According to r²SCAN with spin–orbit coupling, holes in HfZr2Ni3PdAs4 in Pm (remark: The undoped crystal's own electrons and holes change the coefficient by 10 μV/K or more up to 10²¹ per cm³ at 300 K, up to 10²¹ at 600 K and up to 10²¹ at 900 K, and the second set's often at heavier doping and lower temperature too. Those values, of which some even have their sign reversed, hang on the overlap, and on giving electrons and holes the same relaxation time. r2SCAN can close a real gap. HSE06 gives these bands no gap) has a maximum PF/τ at 300 K of 0.71 ×10¹⁰ W/(m K² s), a maximum PF/τ at 600 K of 0.72 ×10¹⁰ W/(m K² s) and a maximum PF/τ at 900 K of 0.14 ×10¹⁰ W/(m K² s).